At the HSE06 on r²SCAN geometries level, an In atom (neighbours O at 2.07, 2.13, 2.21, 2.29, 2.39 and 2.51 Å; nearest metal Ga at 3.08 Å; 4.06 Å from the defect) at an O vacancy (charge +1; the missing O was bonded to 2 In and 1 Ga; nearest metals Ga at 1.3 Å, In at 2.3 Å, In at 3.0 Å, Zn at 3.1 Å and Zn at 3.6 Å) in amorphous InGaZnO4 cooled from the melt at 270 K/ps (remark: not checked against measurements; a learned potential made the glass; it may ionize in a larger cell; this method's Ga and In couplings were 30 to 70% too small in two measured radicals; the isotropic part lacks core polarization; this form is never the stable one in HSE06) shows an isotropic hyperfine interaction with the indium-115 nucleus of 222 MHz, a ¹¹⁵In hyperfine interaction along the principal axis of weakest coupling of 219 MHz, a principal ¹¹⁵In hyperfine coupling constant of intermediate magnitude of 220 MHz and an A_max(¹¹⁵In) (hyperfine principal value of largest magnitude) of 227 MHz.